crystal & space group & case & method & remark & result \\
\hline
Ge$_{6}$S$_{3}$Se$_{2}$Te & P3m1 & neutral Se vacancy (site 1 of 2), supercell of 36 atoms & PBEsol & - & average outward movement of the atoms coordinating the defect site -0.142 Å; max. displacement of host atoms 0.279 Å \\
Au$_{3}$CuSn$_{4}$ & P-3m1 & In at the Sn position (next to 3 Au and 3 Cu), substitution level 1/16 & PBE & - & a-axis lattice constant 4.357 Å; c lattice constant 10.99 Å; average distance from the dopant site to its 6 nearest neighbors 2.846 Å; relative variation of the volume per atom -0.405 % \\
CsCaBr$_{3}$ & P6$_{3}$/mmc & neutral Ca vacancy, supercell of 30 atoms & PBE+D3 & - & total magnetization of the cell 2 Bohr magnetons \\
epsilon-Ti$_{2}$N & - & neutral native N interstitial, supercell of 24 atoms & LDA & - & DOS near E$_{F}$ (about ±0.4 eV) 0.467 states/eV per atom \\
(11-20)-oriented MnZn$_{4}$Se$_{5}$ surface & R3m & 4.1 Å thin film & PBE & - & maximum atom-resolved spin moment 4.165 Bohr magnetons \\
(110)-oriented CsCl-type LiAg surface & Pm-3m & 13.5 Å thin film & PBE & - & mean nearest-neighbour distance 2.724 Å; film thickness (nucleus to nucleus) 11.57 Å; minimum interatomic distance 2.663 Å \\
(10-10)-oriented TaNb$_{2}$N$_{3}$ surface & R32 & 8.9 Å thin film & r2SCAN & - & surface energy 3.29 J/m^2 \\
YPtGa$_{3}$ & I-4m2 & neutral Ga vacancy (4-fold site), relative to the pure elements, supercell of 25 atoms & LDA & doubtful: it includes the strain energy of another functional's geometry & formation enthalpy 0.83 eV \\